DFT results

Crystal  Symmetry  Theory  Result
Ti2Zr6Hf  P6/mmm  DFT (r2SCAN)  electrons per atom (filled shells, Hf 5d) 2.8; band centre from the Fermi level (filled shells, Hf 5d) -1.75 eV; electrons per atom (filled shells, Zr 4d) 3.3; band centre from the Fermi level (filled shells, Zr 4d) -1.57 eV; electrons per atom (filled shells, Ti 3d) 2.6; band centre from the Fermi level (filled shells, Ti 3d) -1.34 eV
Zn2SrCl6  C2/c  r2SCAN+rVV10  electrons per atom (filled shells, Zn 3d) 10; band centre from the valence band top (filled shells, Zn 3d) -5.15 eV; electrons per atom (filled shells, Cl 3p) 5.7; band centre from the valence band top (filled shells, Cl 3p) -1.62 eV
C14H12CdN6O6  P2_1/c  r2SCAN+rVV10  electrons per atom (filled shells, N 2p) 3.3; band centre from the valence band top (filled shells, N 2p) -4.83 eV; electrons per atom (filled shells, H 1s) 0.5; band centre from the valence band top (filled shells, H 1s) -6.95 eV
SrF2  Pnma  DFT (r2SCAN)  electrons per atom (filled shells, F 2p) 5.8; band centre from the valence band top (filled shells, F 2p) -0.91 eV
Mg4Au5Sn  P4/mmm  DFT (r2SCAN)  electrons per atom (filled shells, Au 5d) 9.8; band centre from the Fermi level (filled shells, Au 5d) -5.03 eV; electrons per atom (filled shells, Sn 5s) 1.8; band centre from the Fermi level (filled shells, Sn 5s) -6.85 eV; electrons per atom (filled shells, Sn 5p) 2.8; band centre from the Fermi level (filled shells, Sn 5p) -3.88 eV
In2Pd8As  Immm  DFT (r2SCAN)  electrons per atom (filled shells, As 4s) 1.6; band centre from the Fermi level (filled shells, As 4s) -12.24 eV; electrons per atom (filled shells, As 4p) 3.4; band centre from the Fermi level (filled shells, As 4p) -4.83 eV
C12H14O4S  P2_1  r2SCAN+rVV10  electrons per atom (filled shells, S 3p) 1.7; band centre from the valence band top (filled shells, S 3p) -6.20 eV
PdIrMg2  P4/mmm  DFT (r2SCAN)  electrons per atom (filled shells, Ir 5d) 8.6; band centre from the Fermi level (filled shells, Ir 5d) -1.96 eV; electrons per atom (filled shells, Pd 4d) 9.6; band centre from the Fermi level (filled shells, Pd 4d) -2.98 eV